HfZrO4 (space group Pc), (010) surface, 5.2 Å film; PBEsol; calculated electronic band gap: 3.88 eV
WMoGeSi3 (space group Amm2); PET-MAD-S 1.6 (machine-learned potential); G_VRH: 161.7 GPa; Young's modulus (Voigt–Reuss–Hill average): 378.5 GPa